Calculated properties

* PtTaRu2 (Fm-3m, No. 225): PBEsol (remark: without LO-TO splitting) maximum zone-center phonon frequency (no LO-TO splitting) 136 cm⁻¹